1. rhombohedral intermetallic Ga5Bi2 (0001) surface (space group #166): r2SCAN+D4 E_surf 0.24 J/m2
2. orthorhombic Tl2Cu2SiTe4 (space group #72): DFT (r2SCAN) formation energy from the elements -0.19 eV atom⁻¹
3. hexagonal NiSe (space group P63/mmc), (20-21) surface: DFT (r2SCAN) E_surf 0.75 J/m2
4. monoclinic platinum vanadium oxide (Pt2VO6) (space group #10), temperature: 300: Boltzmann equation in the hybrid HSE06 mean phonon Γ/ω (HSE06, 300 K) 0.8 %, relative coherence contribution to the lattice thermal conductivity at 300 K (BTE, HSE06) 1.13 %